Simulation summary

r2SCAN molecular dynamics predicts that the recoil ejection of Br from the surface of p(2×2)-reconstructed Si(100) slab (initially adsorbate-free, tilted dimers) with HBr added at an areal density of 1.7 nm⁻² (single trajectory, topmost Br bonded to 1 surface Si atom and given 5.03 eV of kinetic energy along the outward normal, 1.18 nm² supercell, T = 0 K) has a maximum restoring force F_max on Br of 2.27 eV/Å, an outward normal displacement of Br at peak force of 0.75 Å, an off-normal flight angle at the point of Br escape of 18 degrees, a lateral KE of the ejected Br as it comes clear of 0.08 eV, a slab kinetic energy at the moment of Br escape of 0.26 eV and a max. displacement in the slab as the Br gets clear of 0.53 Å.